Calculated properties

1. InGaZnO4 (amorphous, low density, 5.53 g/cm³), Ga atom (bonded to 4 O; 2.50 Å from the defect) at an O vacancy (charge 0; the missing O was bonded to 1 In and 2 Ga; nearest metals Ga at 1.5 Å, In at 1.7 Å, Ga at 2.5 Å, Zn at 3.3 Å and In at 3.4 Å): HSE06 on r2SCAN geometries (remark: such values missed their lab check; a learned potential made the glass) C_Q(⁷¹Ga) -23.6 MHz